Calculations on CaCd₂AsSb (P3m1) with r²SCAN yield a Hill-averaged shear modulus GH of 26.41 GPa, an E_Hill of 67.18 GPa, a stiffness matrix element C11 of 93.66 GPa, a stiffness matrix element C12 of 34.90 GPa and a stiffness matrix element C13 of 26.94 GPa.
Calculations on Zr3Ru4Ge4 (Immm) with PET-OMAD-S (machine-learned potential) yield a Hill-averaged shear modulus GH of 71.53 GPa, an E_Hill of 189.2 GPa, a Hill-averaged Poisson ratio of 0.323, a polycrystalline P-wave velocity of 5.503 km/s, a polycrystalline transverse sound velocity of 2.816 km/s and an elastic Debye temperature θD of 371.1 K.
With Stillinger-Weber (force field), we obtain for ordered Hg₀.₇₅Zn₀.₂₅Se₀.₇₅Te₀.₂₅ (Pmm2) a Hill-averaged shear modulus GH of 19.56 GPa, an E_Hill of 52.24 GPa, a Hill-averaged Poisson ratio of 0.336, a polycrystalline P-wave velocity of 3.220 km/s, a polycrystalline transverse sound velocity of 1.602 km/s and an elastic Debye temperature θD of 176.0 K.
With PET-OMat-S (machine-learned potential), we obtain for Mg4PtPd2Ag (R-3m) a Hill-averaged shear modulus GH of 18.07 GPa, an E_Hill of 50.75 GPa, a stiffness matrix element C11 of 144.8 GPa, a stiffness matrix element C12 of 69.80 GPa, a stiffness matrix element C13 of 51.20 GPa and a stiffness matrix element C33 of 158.5 GPa.